| Formula | Space group | System | Method | Remark | Result |
|---|---|---|---|---|---|
| amorphous In-Ga-Zn oxide (In:Ga:Zn = 1:4:1) | - | O atom (neighbours Ga at 1.82 Å (which has 4 O), Ga at 1.87 Å (4 O), Ga at 2.19 Å (5 O); 2.62 Å from the defect) at an O vacancy (charge +2; the missing O was bonded to 2 Ga and 1 Zn; nearest metals Ga at 1.6 Å, Ga at 2.4 Å, Zn at 2.7 Å, Ga at 3.0 Å and Ga at 3.5 Å), 1 eV broadening, energy scale calibrated to ZnO's measured peak | r²SCAN with a full core hole | not checked against measurements; a learned potential made the glass; includes a lasting rearrangement of the glass | maximum cross-section σ_max of the 1st of 3 O K-edge absorption peaks 1.12 Mb; O K-edge XANES peak height (absolute cross section, 2nd of 3 peaks) 0.99 Mb; oxygen K-edge X-ray absorption cross section at peak 3 of 3 0.64 Mb |
| zinc-blende ZnSe | F-43m | Al on Zn's site next to Li on Zn's site, charge 0, atom: Li with 4 Se at 2.46 to 2.51 Å, part of the defect | r²SCAN | - | ground-state Bader charge of Li 0.84 e |
| substitutional Ti on an Ga site near the amorphous HfO2/amorphous InGa3Zn2O8 interface | - | 0.5 Å into the amorphous InGa3Zn2O8 from interface 2, at a site bonded to 4 O, Fermi level at the VBM of amorphous InGa3Zn2O8, against hcp Ti and α-Ga | HISS | one site in one model; includes a wider rearrangement of the stack; not converged with the cell's size; a hybrid's energy for a metal is a doubtful reference; not checked against measurements | ΔE_f, charge state +1 -6.72 eV; ΔE_f, charge state 0 -2.79 eV |
| Q³ α-cristobalite SiO2(101) surface (4.9 SiOH nm⁻²) | - | band of the O-H stretch of weakly hydrogen-bonded OH bonded to Si (one mode per cell) at the reacting site before the step O-SiMe3* + GaMe3 → O-GaMe2* + SiMe4 (earlier: SiMe3(NMe2) binds at O-H and loses NMe2 as HNMe2), in-plane cell area of 1.6 nm² | rev-vdW-DF2 | not checked against measurements | I_IR per cell (E ⊥ surface) 1.2 km/mol |
| zinc-blende GaAs | F-43m | Pd migration by the interstitial mechanism, path: the lowest for long-range travel, charge 0 | r²SCAN | a rival form or path lies close; an unconfirmed saddle; this method missed its lab check | E_m(ΔV/V_0 = -1.5%, hydrostatic strain) 0.082 eV; E_m(ΔV/V_0 = +1.5%, hydrostatic strain) 0.146 eV; E_m at -2% biaxial (001) in-plane strain, most favourable orientation 0.052 eV; E_m at +2% biaxial (001) in-plane strain, most favourable orientation 0.147 eV; activation energy for migration in the most favorable orientation, uniaxially stressed along [110] to -1% strain 0.092 eV; activation energy for migration in the most favorable orientation, uniaxially stressed along [110] to +1% strain 0.117 eV |
| amorphous In-Zn-O with In:Zn = 2:1 | - | In atom (bonded to 6 O; 3.84 Å from the defect) at interstitial H (charge +1; as a hydroxyl; nearest metals Zn at 2.3 Å, In at 2.6 Å, In at 2.7 Å, In at 2.7 Å and In at 2.8 Å) | r²SCAN | not checked against measurements; a learned potential made the glass; the structure isn't a minimum in HSE06; without the cell's charged background, about 0.2 eV higher per unit of positive charge; with the core hole its sign may differ | ΔE_B(In 1s, initial state) with respect to the pristine-film In average 0.25 eV; In 1s binding energy shift in the initial-state approximation, relative to the same atom without the defect 0.06 eV |
| 2H-AlN | - | Pd-on-Al substitution (PdAl), total spin moment of 2 μB in the +1 charge state and 3 μB in the 0 charge state | r²SCAN + one-dimensional multiphonon theory with HSE06 coupling | such values missed their lab check badly, and real capture can be far faster | direct multiphonon hole capture cross-section at 300 K, charge state 0 1.6e-14 cm² |
| amorphous In-Zn oxide (In:Zn = 1:2) | - | In atom (neighbours O at 2.08, 2.09, 2.22 and 2.27 Å; nearest metal Zn at 2.97 Å; 1.92 Å from the defect) with the most spin in its sphere at an O vacancy with one H 3.9 Å away (charge 0; as H on metal; the missing O was bonded to 1 In and 3 Zn; the metals nearest to the vacant site are In at 1.9 Å, Zn at 1.9 Å, In at 2.4 Å, In at 2.6 Å and Zn at 3.2 Å) | r²SCAN | a learned potential made the glass; it may ionize in a larger cell; this form is never the stable one in HSE06 | spin-up minus spin-down s-electron count in the atomic PAW sphere 0.058 electrons; n_p↑ − n_p↓ within the atomic PAW sphere 0.042 electrons; spin-up minus spin-down d occupation in the atom's PAW sphere 0.007 electrons |
| oxidation of the Ge-Si linkage of the cluster GeH3-SiH3, modelling SiGe, by aqueous CH₃COOOH in the presence of HF | - | microsolvated by 3 additional waters, 1 M etchant with its components preassociated, oxidation in a single step | ωB97M-V/SMD//B3LYP-D4 | this method missed its lab check; ωB97M-V's barriers for Ge and SiGe are far above those from measured etch rates | maximum Gibbs energy rise from the reactants or any minimum to a later transition state at 25 °C 120.3 kJ mol⁻¹; log10 k (Eyring, per bond, k in s⁻¹, 25 °C, 1 M preassociated etchant) -8.3 |
| monoclinic HfO2 | P21/c | Si on Hf's site next to interstitial Li, charge 0, spin 1/2, about C1 symmetry, nucleus: O with 1 Si at 1.64 Å and 2 Hf at 2.10 to 2.19 Å, 1.64 Å from the atom with the most spin | HSE | this charge is never the stable one | N_p↑ − N_p↓ in the atom's PAW sphere 0.038 electrons |
| hydroxylated α-phase Al2O3(0001) at 15.3 bridging OH per nm² | - | reaction O-H* + Zr(OMe)4 → O-Zr(OMe)3* + MeOH (first ligand exchange), in-plane supercell area of 1.37 nm² | r²SCAN+rVV10 | - | calculated energy gap of the unreacted thin slab including surface states 4.97 eV; calculated thin-slab band gap with surface states for the activated complex 4.82 eV; calculated band gap of the thin slab after the reaction step (surface states included, any gas-phase product removed) 5.08 eV |
| amorphous InGaZnO_x (In/Ga/Zn molar ratio 2/3/1) | - | O atom (bonded to 2 In and 2 Ga; 3.54 Å from the defect) at an O vacancy holding one H (charge -1; as H on metal; the missing O was bonded to 1 In, 1 Ga and 2 Zn; nearest metals Zn at 1.8 Å, Zn at 1.9 Å, Ga at 2.1 Å, In at 2.4 Å and In at 3.4 Å) | LAK on r²SCAN geometries | such values missed their lab check; a learned potential made the glass; metals trap two of the electrons, and in HSE06 such forms are almost never as stable as charge +1 | NQCC C_Q for ¹⁷O 2.93 MHz |